Q: What does r2SCAN with HSE06's shift give for non-crystalline Si₂₀B₂₉N₂₁H₃₀ (mass density 1.978 g cm⁻³) (remark: a learned potential made the glass; this method failed a lab check: refractive index)?
A: The RI at 633 nm is 2.493.

Task: estimate the r2SCAN with HSE06's shift result for non-crystalline 84Ta₂O₅·16Al₂O₃ (remark: a learned potential made the glass).
Answer: computed E_Tauc 4.75 eV and RI at 633 nm 2.022